First-principles data

crystal & case & theory & remark & change in ideal work of separation per segregant atom, Rice-Wang thermodynamic model, segregant remaining at its as-fractured site (negative if embrittling) [eV] & work of separation with solute minus that without, per area (solute not moved to another surface site after cleavage) [J m⁻²] \\
\hline
S at the Σ13 (431)[1̄11] STGB in bcc Mo & one impurity atom per 1.01 nm² & r²SCAN & only its sign was checked against measurements & -2.46 & -0.39 \\